First-principles data

| formula | symmetry | functional | volume [Å³ per atom] |
|---|---|---|---|
| La4AgCrO8 | Cmmm | PBE+U | 15.0 |
| LaZn2B | P6222 | SevenNet-l3i5 (machine-learned potential) | 18.4 |